Calculated properties

HSEsol+SOC run on AgYMg₂ (space group #216) finished: density of electronic states g(E) within roughly 0.2 eV on either side of the Fermi level = 0.472 states/eV per atom, average Fermi velocity = 5.229 10⁵ m/s
v2-sregTM run on (1 1 0)-oriented Nb₂HfCN₂ surface (space group #107), film thickness 4.4 Å finished: density of electronic states g(E) within roughly 0.2 eV on either side of the Fermi level = 0.498 states/eV per atom